a-Al2O3 slab with 7.2 surface OH per nm², reaction O-H* + Ti(NMe2)4 → O-Ti(NMe2)3* + HNMe2 (Ti(NMe2)4 = tetrakis(dimethylamido)titanium), A = 1.11 nm² per cell by r²SCAN+rVV10 (remark: not checked against measurements; one patch of a glass that a learned potential made; other bonds change too; the slab has a lower form) -> reaction energy (from the separated reactants to the separated products) -2.06 eV
Ru(dmbd)(CO)3 adsorbed on Ru(0001) precovered with 0.6 dmbd per nm², 1.59 nm² cell, dmbd: 2,3-dimethylbutadiene by optB88-vdW//rev-vdW-DF2 (remark: the same calculation in rev-vdW-DF2 missed its lab check on clean surfaces; a ligand is bound by another atom than usual; an adsorbed state may be short-lived) -> change in adsorption energy from the clean surface (positive if weaker) -0.07 eV
initial intermediate in aqueous-phase Si–O bond breaking by HF in the Si(OSiH3)(OH)2–OSiH3 cluster model of SiO2, 4 further explicit waters, etchant at 1 mol/L, associative path; at this point: adduct by ωB97M-V/SMD//B3LYP-D4 -> Si-O Wiberg bond order (bond to the leaving group) 0.51, intrinsic atomic orbital charge on the central Si 1.91 e, intrinsic atomic orbital charge on the leaving O -0.99 e, Si-F Wiberg bond order (new bond) 0.47
Sc(CH3C(O)CHC(CH2)O)(acac)2 adsorbed on Al/Sc-terminated Al3Sc(111), acac: acetylacetonate by rev-vdW-DF2 -> longest C-C bond length within the adsorbate 1.53 Å, longest Sc-O bond length within the adsorbate 2.19 Å, longest C-O bond length within the adsorbate 1.45 Å